Computed values

formula & symmetry & system & functional & result \\
\hline
Ba2 Cr1 Nb1 O6 & P6$_3$/mmc, no. 194 & - & r²SCAN+U and PBEsol+U & maximum polar-mode LO frequency ω$_{LO}$ 804 cm⁻¹ \\
KCr5S8 & C2/m & - & DFT-r2SCAN & nearest-neighbour bond length d(Cr–S) 2.36 Å; nearest-neighbour bond length d(K–S) 3.33 Å \\
Mg1 O4 Ru1 & Pnc2, no. 30 & - & DFT-r2SCAN & average phonon frequency 382 cm⁻¹; first-moment Debye temperature 733 K; maximum phonon gap width Δω$_{max}$ 32 cm⁻¹; ZPVE 71.1 meV atom⁻¹; specific heat capacity at constant volume c$_V$ (T = 298 K) 0.589 J/(g K) \\
Au1 Ba1 La1 S1 Se2 & Cmcm, no. 63 & valence-band holes & HSE06 + spin-orbit coupling & peak relaxation-time-normalized power factor at room temperature with S at least 100 μV K⁻¹ in absolute value 3.9 ×10¹⁰ W/(m K² s) \\